DFT results

With r²SCAN, we obtain for Sr4Pt2Au intermetallic in No. 166 a volume of 29.2 Å³/atom.
Calculations on an aluminum atom occupying a molybdenum lattice site (Al_Mo) in molybdenum gallium carbide Mo2Ga2C in No. 194 (25% Al doping) with HSE yield a density of states within about 0.4 eV of the Fermi level of 0.283 states/eV per atom.
With r²SCAN, we obtain for a cobalt atom occupying a molybdenum lattice site (Co_Mo) in A15 Mo3Si (substituted fraction x = 1/24) a lattice constant a of 4.873 Å, a mean distance from the doped site to its 14 nearest neighbours of 2.810 Å and a change in volume per atom of -0.727 %.
Calculations on Co2WSiGe in Cmcm with r2SCAN+rVV10 yield a formation energy of 0.16 eV/atom.